Computed values

| Crystal | Symmetry | System | measured | Method | Remark | Result |
|---|---|---|---|---|---|---|
| BiCsSSe | R3m | +1.6% biaxial strain in the (0001) plane, other dimensions held | - | TASK | - | hole effective mass (harmonic mean over directions) 1.173 m_0 |
| Ga5In2P7 | R3m | +1.5% uniaxial strain along [0001] | - | r²SCAN | - | hole effective mass (harmonic mean over directions) 0.313 m_0; ΔE vs. the undeformed cell 2.287 meV atom⁻¹; uniaxial stress σ (positive in tension) 2.297 GPa |
| Ga3Al2P4As | R3m | +0.5% biaxial strain in the (0001) plane | - | GGA-PBEsol | - | hole effective mass (harmonic mean over directions) 0.233 m_0; ΔE vs. the undeformed cell 0.536 meV atom⁻¹; average in-plane stress (tensile positive) 0.919 GPa |
| ordered SrSe0.25Te0.75 | Cmmm | -2.4% uniaxial strain along [100] | - | BLYP+D3 | - | hole effective mass (harmonic mean over directions) 0.373 m_0 |
| zincblende indium monophosphide | F-43m | +6.75% shear strain between [001] and [110] | unstrained InP (F-43m): hole mass = 0.6 m_e (300 K) | TASK | - | hole effective mass (harmonic mean over directions) 0.239 m_0 |
| chalcopyrite magnesium silicon diphosphide | - | +1% uniaxial strain along [100] | - | r²SCAN | - | hole effective mass (harmonic mean over directions) 0.367 m_0; median energy of optical transitions 5.002 eV; ΔE vs. the undeformed cell 0.525 meV atom⁻¹; uniaxial stress σ (positive in tension) 0.821 GPa |
| dipotassium hexafluorostannate | Fm-3m | on the lattice of Tl2SnF6 | - | GGA-PBEsol | doubtful | hole effective mass (harmonic mean over directions) 4.742 m_0 |
| Mg2GaAl3O8 | R3m | +2.4% biaxial strain in the (10-10) plane, other dimensions held | - | r²SCAN | - | hole effective mass (harmonic mean over directions) 1.653 m_0; ΔE vs. the undeformed cell 15.22 meV atom⁻¹; average in-plane stress (tensile positive) 10.40 GPa |
| dilithium cyanamide | I4/mmm | -1% biaxial strain in the (001) plane | - | LDA | - | hole effective mass (harmonic mean over directions) 1.029 m_0; ΔE vs. the undeformed cell 0.869 meV atom⁻¹; average in-plane stress (tensile positive) -0.773 GPa |
| GaInMgSSe2Te | P1 | - | - | GGA-PBEsol | - | hole effective mass (harmonic mean over directions) 0.275 m_0 |
| ordered Mg0.75Zn0.25O | Cmmm | on the lattice of Mg3MnO4 | - | GGA-PBEsol | doubtful | hole effective mass (harmonic mean over directions) 6.894 m_0 |
| Mo2ReS8V | Imm2 | -1.2% biaxial strain in the (010) plane | - | r2SCAN+rVV10 | - | hole effective mass (harmonic mean over directions) 0.908 m_0 |
| C6H13ClN2 | Cmc21 | at 3 GPa | - | LDA | - | hole effective mass (harmonic mean over directions) 4.654 m_0 |
| α-dimagnesium tricarbide | - | at 12 GPa | - | AM05 | - | hole effective mass (harmonic mean over directions) 1.173 m_0; median energy of optical transitions 4.755 eV |
| Al6MoO12 | R-3 | - | - | r²SCAN | doubtful | hole effective mass (harmonic mean over directions) 1.022 m_0 |
| HfS3 | P21/m | +3% uniaxial strain along [100] | - | rev-vdW-DF2 | - | hole effective mass (harmonic mean over directions) 0.638 m_0; ΔE vs. the undeformed cell 5.502 meV atom⁻¹; uniaxial stress σ (positive in tension) 2.880 GPa |